HSE06-D3(BJ)//r2SCAN+rVV10 with a CCSD(T) cluster correction run on chlorine-covered silicon (110) surface, reaction H(g) + Cl* → HCl(g) (abstraction by a radical) at a surface Si atom, slab model with a 1.25 nm² lateral cell (remark: not checked against measurements; includes the strain of a crowded layer) finished: adsorption energy before reaction (negative if bound) = 0.00 eV, reaction energy (from the separated reactants to the separated products) = -0.89 eV, reaction energy (from the separated reactants to the adsorbed products, before desorption) = -1.10 eV, desorption energy of the gaseous product = 0.21 eV
harmonic transition-state theory on RPBE//rev-vdW-DF2 run on SiH3OCH(CH3)2* dissociation to CH3CH(CH3)O* + SiH3* on Si-terminated TiSi2 (C54) (111) (remark: a lower path, on which other bonds change too, may exist; the barrier may be too low, as DFT didn't follow the whole path; DFT didn't follow the whole path; the reactant is unbound in this method, so this means little) finished: log10 of the forward rate constant in s⁻¹ (200 °C) = 0.2, log10 of the forward rate constant in s⁻¹ (300 °C) = 2.2, log10 of the forward rate constant in s⁻¹ (400 °C) = 3.5
HSE06+rVV10 on r2SCAN+rVV10 geometries run on Y adatom on a free-standing 1H-MoS2 monolayer with a nearest-neighbour S divacancy in the top layer (remark: not checked against measurements; the top is a crossing of two electronic states) finished: barrier to pass through the sheet from where it lands (from above) = 4.81 eV, barrier to pass through the sheet from where it lands (from below) = 3.29 eV
r2SCAN run on a Ga dangling bond (backed by three N) near the interface of HfO2 on GaN(0001), 0.7 Å into the GaN from interface 1, the Ga face, (0001), of GaN against HfO2, Fermi level at the VBM of GaN, against H2 molecules (remark: one site in one model; not checked against measurements) finished: formation energy from the H-passivated site (charge +1) = -0.98 eV, formation energy from the H-passivated site (charge 0) = 1.20 eV, formation energy from the H-passivated site (charge -1) = 3.88 eV
r2SCAN+rVV10//rev-vdW-DF2 run on conversion of IrF6* + SiI3* into IrF5* + SiFI3* on the Si-terminated IrSi(011) slab (bulk cell with b < a < c) (remark: the same calculation in rev-vdW-DF2 missed its lab check; only an estimate, as no saddle converged) finished: activation barrier from the separately adsorbed reactants = 3.66 eV
scalar-relativistic MP2 run on Hg–Tl pair (neutral atoms, isolated), lowest-lying state found, unrestricted orbitals (remark: unlike r2SCAN's) finished: net number of unpaired spins (1.5 Å apart) = 1
rev-vdW-DF2 run on Mo(N(CH3)2)4 adsorbed on Mo(110) precovered with 3.4 C2H5 per nm², 1.75 nm² cell (remark: this method missed its lab check on clean surfaces) finished: adsorption energy (negative if bound) = -2.35 eV
HSE06 on r2SCAN geometries run on amorphous indium gallium oxide with an atomic In:Ga ratio of 1:2, O atom (bonded to 3 Ga; 3.08 Å from the defect) at an O vacancy (charge +2; the missing O was bonded to 1 In and 2 Ga; nearest metals Ga at 1.8 Å, Ga at 2.2 Å, In at 2.7 Å, Ga at 3.5 Å and Ga at 3.5 Å) (remark: such values missed their lab check; a learned potential made the glass; includes a lasting rearrangement of the glass) finished: quadrupole coupling C_Q of ¹⁷O = 4.97 MHz
r2SCAN-D4//ωB97X-D3(BJ) run on gas-phase dissociation Bi(vinyl)3 → Bi(vinyl)2 + C2H3 (remark: not checked against measurements) finished: bond dissociation energy at 0 K = 2.13 eV
rev-vdW-DF2 run on reaction Co(CH2CHCH2)(CO)3(g) + 2 SiHCl3(g) + 1/2 H2(g) → CoSi(s) + SiCl4(g) + 3/2 C2H4(g) + 3 CO(g) + 2 HCl(g) (remark: this method missed its lab check, putting depositions too far uphill) finished: electronic reaction energy = 3.02 eV, reaction free energy with each gas at 1 bar (200 °C) = 0.24 eV, reaction free energy with each gas at 1 bar (300 °C) = -0.30 eV, reaction free energy with each gas at 1 bar (400 °C) = -0.83 eV
RPBE//rev-vdW-DF2 run on the reaction Sc(Me-amd)3* → Sc(Me-amd)2* + Me-amd* on Al/Sc-terminated Al3Sc(111), Me-amd: N,N'-dimethylacetamidinate (remark: this method puts whole depositions too far uphill) finished: reaction energy (each species adsorbed separately) = -0.38 eV
r2SCAN run on amorphous-phase Ga2O3, O atom (bonded to 3 Ga; 1.73 Å from the defect) at interstitial H (charge +1; as a hydroxyl; nearest metals Ga at 2.4 Å, Ga at 2.5 Å, Ga at 2.5 Å, Ga at 2.7 Å and Ga at 2.8 Å) (remark: such values missed their lab check; a learned potential made the glass) finished: quadrupole coupling C_Q of ¹⁷O = 5.31 MHz, field-gradient asymmetry η = 0.32
r2SCAN run on Sc2Rh5GaB2 (P4/mbm), r2SCAN structure finished: ballistic conductance per area (across the (001) plane) = 0.337 ×10¹⁵ S/m², ballistic conductance per area (across the (100) plane) = 0.202 ×10¹⁵ S/m², ballistic conductance per area (across the (110) plane) = 0.192 ×10¹⁵ S/m², ballistic conductance per area (across the (101) plane) = 0.330 ×10¹⁵ S/m², ballistic conductance per area (across the (111) plane) = 0.323 ×10¹⁵ S/m²
a collision-limit estimate on ωB97M-V//PBE0-D3(BJ) run on gas-phase reaction AlMe2(OH) → AlMe(OH) + Me (remark: not checked against measurements) finished: log10 of an upper bound on the high-pressure rate constant in s⁻¹ (200 °C) = -21.3, log10 of an upper bound on the high-pressure rate constant in s⁻¹ (300 °C) = -14.5, log10 of an upper bound on the high-pressure rate constant in s⁻¹ (400 °C) = -9.7
r2SCAN run on polar orthorhombic (Pca21) Hf0.5Zr0.5O2 with Te on 6.25% of the cation sites, σ = 0, Hf15Zr15Te2O64 SQS (one configuration), lowest path found for P reversal of 32 f.u., no constraint on the path (remark: not checked against measurements) finished: switching barrier = 54.6 meV per formula unit
r2SCAN + a Boltzmann size-effect model run on trigonal Pt2Al3 (P-3m1, trigonal), (10-10) single crystal, transport along [-12-10], fully diffuse surface scattering (p = 0) (remark: not checked against measurements; its bulk resistivity comes from a calculation that missed its lab check) finished: square-wire resistivity at 295 K (5 nm wide) = 28.6 μΩ cm, square-wire resistivity at 295 K (10 nm wide) = 17.2 μΩ cm, square-wire resistivity at 295 K (20 nm wide) = 11.2 μΩ cm
binary-encounter-Bethe (BEB) theory on Hartree-Fock orbitals with an ωB97M-V threshold run on gaseous La(SH), name: (sulfanyl)lanthanum (remark: not checked against measurements; its ionization threshold is unsure; Hartree-Fock's electronic state may differ from DFT's; spin-contaminated) finished: total electron-impact ionization cross section at 8 eV = 2.22 Å², total electron-impact ionization cross section at 10 eV = 3.76 Å², total electron-impact ionization cross section at 12 eV = 5.52 Å², total electron-impact ionization cross section at 15 eV = 7.60 Å², total electron-impact ionization cross section at 20 eV = 9.90 Å², total electron-impact ionization cross section at 30 eV = 11.8 Å²
r2SCAN run on underdense amorphous InGaZnO4 of density 4.75 g/cm³, Zn atom (bonded to 5 O; to 4 O without the defect; 3.53 Å from the defect) at an O vacancy holding one H (charge +1; as H on metal; the missing O was bonded to 2 Ga and 1 Zn; nearest metals Zn at 2.0 Å, Ga at 2.5 Å, Ga at 3.3 Å, In at 3.6 Å and In at 3.7 Å) (remark: not checked against measurements; a learned potential made the glass; includes a lasting rearrangement of the glass; without the cell's charged background, about 0.2 eV higher per unit of positive charge; with the core hole its sign may differ) finished: initial-state Zn 1s binding-energy shift (relative to its element's mean in the defect-free film) = -0.08 eV, initial-state Zn 1s binding-energy shift (relative to the same atom without the defect) = -0.27 eV
scalar-relativistic LDA run on Ni–Pb pair (neutral atoms, isolated), state: lowest found, energy reference: free atoms (remark: not checked against measurements; lacks spin-orbit coupling, which matters here) finished: interaction energy (1.6 Å apart) = 8.451 eV, interaction energy (1.8 Å apart) = 0.281 eV, interaction energy (2 Å apart) = -2.859 eV, interaction energy (2.2 Å apart) = -3.817 eV
optB88-vdW//rev-vdW-DF2 run on NH2* + O* → NH* + OH* on Cu(111) (remark: the same calculation in rev-vdW-DF2 missed its lab check) finished: activation barrier from the separately adsorbed reactants = 0.78 eV
r2SCAN run on polar orthorhombic (Pca21) Hf0.5Zr0.5O2 with Ce on 6.25% of the cation sites, (001) layer under equibiaxial strain of -3%, one Hf15Zr15Ce2O64 special quasi-random cell, domain-wall-free switching through Pbcm with oxygen displaced across the cation layers (remark: not checked against measurements) finished: switching barrier = 114.8 meV per formula unit, energy of the reversed state relative to the start, with the dopants left in place = -0.4 meV per formula unit, spontaneous polarization (half the charge switched along c) = 67.7 μC/cm²
a collision-limit estimate on r2SCAN-D4//PBE0-D3(BJ) run on gas-phase reaction Ru(Me-amd)3 → Ru(Me-amd)2 + Me-amd, Me-amd: N,N'-dimethylacetamidinato (remark: not checked against measurements) finished: log10 of an upper bound on the high-pressure rate constant in s⁻¹ (200 °C) = -9.4, log10 of an upper bound on the high-pressure rate constant in s⁻¹ (300 °C) = -4.0, log10 of an upper bound on the high-pressure rate constant in s⁻¹ (400 °C) = -0.3
r2SCAN on HSE06 geometries run on zincite (zinc oxide), vacancy–nitrogen complex (V_{Zn}–N_{O}), q = 0, S = 1/2, approximately C1 symmetry (remark: this charge is never the stable one) finished: net spin on all the N atoms = 0.70 electrons, net spin on all the O atoms = 0.27 electrons, net spin on all the Zn atoms = 0.04 electrons
HSE06+D3(BJ)//r2SCAN+rVV10 run on Cu cluster (n = 6) deposited on α-cristobalite SiO2(101) with 4.9 Q³ (single) silanols per nm², putative global minimum, unreacted with the surface (remark: the same calculation in r2SCAN+rVV10 missed its lab check) finished: binding energy per atom against isolated adatoms (positive if bound) = 1.55 eV, binding energy per atom against free atoms (positive if bound) = 1.96 eV, energy to split into adsorbed clusters of 4 and 2 atoms = 1.84 eV